First-principles data

* Ni4GeSi3 (R3, #146): MS2 DOS near EF (about ±0.4 eV) 0.364 states/eV per atom